La₅B₂N₆ (space group C2/m, no. 12), r2SCAN structure, axes b < c < a by LAK + Boltzmann transport with a constant mean free path (remark: not checked against measurements) -> transverse orbital magnetoresistance Δρ/ρ at Bλ = 100 T nm (averaged over three axes) 0.41 %, transverse orbital magnetoresistance Δρ/ρ at Bλ = 1000 T nm (averaged over three axes) 31 %, longitudinal orbital magnetoresistance Δρ/ρ at Bℓ = 100 T nm, averaged over three axes 0.052 %, longitudinal orbital magnetoresistance Δρ/ρ at Bℓ = 1000 T nm, averaged over three axes 3.3 %
Ir₂Bi₂O₇ pyrochlore, r2SCAN structure by r²SCAN + SOC + Boltzmann transport with a constant mean free path (remark: not checked against measurements) -> transverse orbital magnetoresistance Δρ/ρ at Bλ = 100 T nm (averaged over three axes) 2.1 %, transverse orbital magnetoresistance Δρ/ρ at Bλ = 1000 T nm (averaged over three axes) 41 %, longitudinal orbital magnetoresistance Δρ/ρ at Bℓ = 100 T nm, averaged over three axes 0.44 %, longitudinal orbital magnetoresistance Δρ/ρ at Bℓ = 1000 T nm, averaged over three axes 7.5 %
SnCdCa (space group P6̄2m, no. 189), r2SCAN structure by HSE06 + Boltzmann transport with a constant mean free path (remark: not checked against measurements; its Fermi surface is small, so slight doping could change this greatly) -> transverse orbital magnetoresistance Δρ/ρ at Bλ = 100 T nm (averaged over three axes) 5.0 %, transverse orbital magnetoresistance Δρ/ρ at Bλ = 1000 T nm (averaged over three axes) 180 %, longitudinal orbital magnetoresistance Δρ/ρ at Bℓ = 100 T nm, averaged over three axes 1.2 %, longitudinal orbital magnetoresistance Δρ/ρ at Bℓ = 1000 T nm, averaged over three axes 18 %
Ga₁₀NiLa₂ (space group I4/mmm, no. 139), r2SCAN structure by PBEsol + Boltzmann transport with a constant mean free path (remark: not checked against measurements) -> transverse orbital magnetoresistance Δρ/ρ at Bλ = 100 T nm (averaged over three axes) 8.5 %, transverse orbital magnetoresistance Δρ/ρ at Bλ = 1000 T nm (averaged over three axes) 170 %, longitudinal orbital magnetoresistance Δρ/ρ at Bℓ = 100 T nm, averaged over three axes 4.0 %, longitudinal orbital magnetoresistance Δρ/ρ at Bℓ = 1000 T nm, averaged over three axes 36 %
AuCu3-type Pd₃Lu, r2SCAN structure by r²SCAN + SOC + Boltzmann transport with a constant mean free path (remark: not checked against measurements) -> transverse orbital magnetoresistance Δρ/ρ at Bλ = 100 T nm (averaged over three axes) 0.65 %, transverse orbital magnetoresistance Δρ/ρ at Bλ = 1000 T nm (averaged over three axes) 24 %, longitudinal orbital magnetoresistance Δρ/ρ at Bℓ = 100 T nm, averaged over three axes 0.24 %, longitudinal orbital magnetoresistance Δρ/ρ at Bℓ = 1000 T nm, averaged over three axes 9.9 %
PtLuAs (space group P6₃/mmc, no. 194), r2SCAN structure by r²SCAN + Boltzmann transport with a constant mean free path (remark: not checked against measurements) -> transverse orbital magnetoresistance Δρ/ρ at Bλ = 100 T nm (averaged over three axes) 0.55 %, transverse orbital magnetoresistance Δρ/ρ at Bλ = 1000 T nm (averaged over three axes) 20 %, longitudinal orbital magnetoresistance Δρ/ρ at Bℓ = 100 T nm, averaged over three axes 0.18 %, longitudinal orbital magnetoresistance Δρ/ρ at Bℓ = 1000 T nm, averaged over three axes 4.9 %
Ga₅Zr₃ (space group Cmcm, no. 63), r2SCAN structure, axes b < a < c by r²SCAN + Boltzmann transport with a constant mean free path (remark: not checked against measurements) -> transverse orbital magnetoresistance Δρ/ρ at Bλ = 100 T nm (averaged over three axes) 2.9 %, transverse orbital magnetoresistance Δρ/ρ at Bλ = 1000 T nm (averaged over three axes) 58 %, longitudinal orbital magnetoresistance Δρ/ρ at Bℓ = 100 T nm, averaged over three axes 1.4 %, longitudinal orbital magnetoresistance Δρ/ρ at Bℓ = 1000 T nm, averaged over three axes 23 %
NiHfGe (space group Pnma, no. 62), r2SCAN structure, axes b < a < c by HSE06 + Boltzmann transport with a constant mean free path (remark: not checked against measurements; its Fermi surface is small, so slight doping could change this greatly) -> transverse orbital magnetoresistance Δρ/ρ at Bλ = 100 T nm (averaged over three axes) 4.1 %, transverse orbital magnetoresistance Δρ/ρ at Bλ = 1000 T nm (averaged over three axes) 170 %, longitudinal orbital magnetoresistance Δρ/ρ at Bℓ = 100 T nm, averaged over three axes 0.84 %, longitudinal orbital magnetoresistance Δρ/ρ at Bℓ = 1000 T nm, averaged over three axes 11 %
InNi₂Zr₂ (space group P4/mbm, no. 127), r2SCAN structure by HSE06 + Boltzmann transport with a constant mean free path (remark: not checked against measurements) -> transverse orbital magnetoresistance Δρ/ρ at Bλ = 100 T nm (averaged over three axes) 1.2 %, transverse orbital magnetoresistance Δρ/ρ at Bλ = 1000 T nm (averaged over three axes) 29 %, longitudinal orbital magnetoresistance Δρ/ρ at Bℓ = 100 T nm, averaged over three axes 0.75 %, longitudinal orbital magnetoresistance Δρ/ρ at Bℓ = 1000 T nm, averaged over three axes 18 %
Ni₄HfAs₂ (space group P4₂/mnm, no. 136), r2SCAN structure by PBEsol + Boltzmann transport with a constant mean free path (remark: not checked against measurements) -> transverse orbital magnetoresistance Δρ/ρ at Bλ = 100 T nm (averaged over three axes) 1.7 %, transverse orbital magnetoresistance Δρ/ρ at Bλ = 1000 T nm (averaged over three axes) 43 %, longitudinal orbital magnetoresistance Δρ/ρ at Bℓ = 100 T nm, averaged over three axes 0.87 %, longitudinal orbital magnetoresistance Δρ/ρ at Bℓ = 1000 T nm, averaged over three axes 16 %
Al₂La₂I (space group P6₃/mmc, no. 194), r2SCAN structure by HSE06 + Boltzmann transport with a constant mean free path (remark: not checked against measurements; without dispersion, so weakly bound layers or chains may lie too far apart) -> transverse orbital magnetoresistance Δρ/ρ at Bλ = 100 T nm (averaged over three axes) 0.51 %, transverse orbital magnetoresistance Δρ/ρ at Bλ = 1000 T nm (averaged over three axes) 30 %, longitudinal orbital magnetoresistance Δρ/ρ at Bℓ = 100 T nm, averaged over three axes 0.40 %, longitudinal orbital magnetoresistance Δρ/ρ at Bℓ = 1000 T nm, averaged over three axes 12 %
Hf₃Ge₂ (space group P4/mbm, no. 127), r2SCAN structure by LAK + Boltzmann transport with a constant mean free path (remark: not checked against measurements) -> transverse orbital magnetoresistance Δρ/ρ at Bλ = 100 T nm (averaged over three axes) 0.70 %, transverse orbital magnetoresistance Δρ/ρ at Bλ = 1000 T nm (averaged over three axes) 25 %, longitudinal orbital magnetoresistance Δρ/ρ at Bℓ = 100 T nm, averaged over three axes 0.32 %, longitudinal orbital magnetoresistance Δρ/ρ at Bℓ = 1000 T nm, averaged over three axes 7.1 %